Calculated properties

NbRhP in Pnma, He_i | r2SCAN meta-GGA (remark: in a cell of 24 atoms) | binding energy (BE) of one additional He atom -3.87 eV | volume change on inserting one He atom 8.9 Å^3
CaCu4P2 in P42/mnm, He_i | r2SCAN meta-GGA (remark: in a cell of 28 atoms) | binding energy (BE) of one additional He atom -2.15 eV | volume change on inserting one He atom 7.1 Å^3
Ti3FeAs2 in Pmc21, He_i | r2SCAN meta-GGA | binding energy (BE) of one additional He atom -3.24 eV | volume change on inserting one He atom 8.0 Å^3 | difference in total cell magnetic moment (with minus without one interstitial He atom) 0.00 μ_B
MgHgSeS in R3m, He_i | r2SCAN meta-GGA | binding energy (BE) of one additional He atom -0.47 eV | volume change on inserting one He atom 3.5 Å^3 | difference in total cell magnetic moment (with minus without one interstitial He atom) 0.00 μ_B